{"formula": "(2×1)-reconstructed Si(001) slab with the remaining surface sites capped by H atoms", "case": "reaction CH3* + H* → CH4(g) (recombinative desorption) at facing atoms of two dimer rows (Si-CH3 and Ge-H), 2.36 nm² supercell", "xc": "rev-vdW-DF2//r²SCAN+rVV10", "remark": "not checked against measurements", "energy of the separated products relative to the initial state [eV]": 1.82, "energy of reaction to the adsorbed products, without desorption [eV]": 1.67, "ΔE for desorption of the volatile product [eV]": 0.15}
{"formula": "dissociation of adsorbed SiClI₃ into SiClI₂* and I* on Si-terminated Mo₅Si₃(110)", "xc": "optB88-vdW//rev-vdW-DF2", "remark": "not checked against measurements", "reaction energy at infinite separation of the adsorbed species [eV]": -0.53}
{"formula": "reaction Cu(acac)* + H* → Cu* + Hacac* on Al/Cu-terminated η2-CuAl(001) (axes b < c < a)", "case": "Hacac: acetylacetone (enol), acac: acetylacetonate", "xc": "r²SCAN+rVV10//rev-vdW-DF2", "remark": "this method puts whole depositions too far uphill", "reaction energy at infinite separation of the adsorbed species [eV]": 0.43}
{"formula": "(011̄2) GaF₃ at the fivefold site", "case": "ligand transfer F* + BCl3 → Cl* + BFCl2, which hands Cl to a top Ga atom (originally bonded to 5 F; already with 1 Cl in place of as many F), 2.01 nm² surface cell", "xc": "ωB97M-V//r²SCAN+rVV10", "remark": "not checked against measurements; other bonds change too", "energy of the adsorbed product state with respect to the separated reactants [eV]": -1.21}